{"compound": "a-InGaZnO (In:Ga:Zn = 5:1:6)", "system": "O atom (bonded to 2 In and 1 Ga at 1.84 to 2.21 Å), pristine structure from quench run 7", "method": "r2SCAN", "remark": "such values missed their lab check; a learned potential made the glass", "quadrupole coupling C_Q of ¹⁷O [MHz]": -5.55, "field-gradient asymmetry η": 0.87}
{"compound": "amorphous In-Ga oxide (In:Ga = 3:1)", "system": "O atom (bonded to 2 In and 2 Ga at 1.97 to 2.33 Å), defect-free, quenched sample 6", "method": "r2SCAN", "remark": "such values missed their lab check; a learned potential made the glass", "quadrupole coupling C_Q of ¹⁷O [MHz]": 1.06, "field-gradient asymmetry η": 0.67}
{"compound": "amorphous indium zinc oxide with an atomic In:Zn ratio of 1:1", "system": "O atom (bonded to 3 In and 1 Zn; 3.13 Å from the defect) at interstitial H (charge -1; as H on metal; nearest metals Zn at 1.7 Å, In at 1.9 Å, Zn at 2.9 Å, Zn at 3.3 Å and Zn at 3.4 Å)", "method": "r2SCAN", "remark": "such values missed their lab check; a learned potential made the glass; usually not the lowest form at this charge; includes a lasting rearrangement of the glass", "quadrupole coupling C_Q of ¹⁷O [MHz]": -1.43, "field-gradient asymmetry η": 0.81}
{"compound": "amorphous gallium zinc oxide with an atomic Ga:Zn ratio of 2:1", "system": "O atom (bonded to 3 Ga; to 2 Ga and 1 Zn without the defect; 1.93 Å from the defect) at an O vacancy (charge 0; the missing O was bonded to 3 Ga; nearest metals Ga at 1.5 Å, Ga at 1.9 Å, Ga at 2.2 Å, Ga at 3.1 Å and Zn at 3.4 Å)", "method": "LAK on r²SCAN geometries", "remark": "such values missed their lab check; a learned potential made the glass; includes a lasting rearrangement of the glass", "quadrupole coupling C_Q of ¹⁷O [MHz]": 5.11}
{"compound": "amorphous indium zinc oxide with an atomic In:Zn ratio of 5:1", "system": "O atom (bonded to 3 In; 2.87 Å from the defect) at an O vacancy holding two H (charge +2; as one H on metal and a hydroxyl; the missing O was bonded to 3 In; nearest metals In at 1.9 Å, In at 2.2 Å, In at 2.7 Å, In at 3.1 Å and In at 3.3 Å)", "method": "r2SCAN", "remark": "such values missed their lab check; a learned potential made the glass", "quadrupole coupling C_Q of ¹⁷O [MHz]": 5.83, "field-gradient asymmetry η": 0.53}
{"compound": "a-InGaZnO (In:Ga:Zn = 1:4:1)", "system": "O atom (bonded to 1 In and 2 Ga at 1.82 to 2.10 Å) (the higher in coupling of 2 such), pristine structure from quench run 4", "method": "HSE06 on r²SCAN geometries", "remark": "such values missed their lab check; a learned potential made the glass", "quadrupole coupling C_Q of ¹⁷O [MHz]": 6.38}
{"compound": "a-InGaZnO (In:Ga:Zn = 2:1:3)", "system": "O atom (bonded to 1 In and 3 Zn; 3.05 Å from the defect) at an O vacancy holding one H (charge -1; as H on metal; the missing O was bonded to 1 In and 3 Zn; nearest metals Zn at 2.0 Å, Zn at 2.2 Å, In at 2.2 Å, Zn at 2.4 Å and Zn at 3.2 Å)", "method": "HSE06 on r²SCAN geometries", "remark": "such values missed their lab check; a learned potential made the glass; it may ionize in a larger cell; metals trap two of the electrons, and in HSE06 such forms are almost never as stable as charge +1", "quadrupole coupling C_Q of ¹⁷O [MHz]": 2.60}
{"compound": "amorphous In-Zn oxide (In:Zn = 1:2)", "system": "O atom (bonded to 4 Zn; 2.91 Å from the defect) at an O vacancy holding two H (charge 0; as two H on metals; the missing O was bonded to 1 In and 3 Zn; nearest metals Zn at 1.8 Å, In at 1.8 Å, Zn at 2.2 Å, Zn at 2.7 Å and In at 3.2 Å)", "method": "HSE06 on r²SCAN geometries", "remark": "such values missed their lab check; a learned potential made the glass", "quadrupole coupling C_Q of ¹⁷O [MHz]": 1.63}